gaseous C3F6⁻, doublet, anion of: hexafluoropropene / ωB97X-D3(BJ) / minimum Hirshfeld charge on a single F atom: -0.16 e / highest q_Hirshfeld among the F atoms: -0.11 e / minimum Hirshfeld charge on a single C atom: -0.23 e / highest q_Hirshfeld among the C atoms: 0.14 e / minimum F atomic spin population (Hirshfeld): 0.00 / maximum Hirshfeld atomic spin population for F: 0.08
gaseous c-C4HF7⁺, doublet, rearranged, cation of: heptafluorocyclobutane / ωB97X-D3(BJ) / minimum Hirshfeld charge on a single F atom: -0.02 e / highest q_Hirshfeld among the F atoms: 0.06 e / minimum F atomic spin population (Hirshfeld): 0.00 / maximum Hirshfeld atomic spin population for F: 0.09
gaseous CF3OCHF2, name: difluoromethyl trifluoromethyl ether / ωB97X-D3(BJ) / minimum Hirshfeld charge on a single F atom: -0.08 e / highest q_Hirshfeld among the F atoms: -0.06 e / Hirshfeld fragment charge q(CH): 0.26 e / net Hirshfeld charge on the O atom: -0.16 e / Hirshfeld partial atomic charge on the carbon without a bonded hydrogen neighbour: 0.29 e
gaseous Hhfac⁻, doublet, anion of: hexafluoroacetylacetone (enol) / ωB97X-D3(BJ) / minimum Hirshfeld charge on a single F atom: -0.12 e / highest q_Hirshfeld among the F atoms: -0.09 e / lowest Hirshfeld charge on any C atom not bonded to H: -0.07 e / Hirshfeld charge of the most positive C site with no H attached: 0.18 e / Hirshfeld fragment charge q(OH): -0.10 e / Hirshfeld fragment charge q(CH): -0.13 e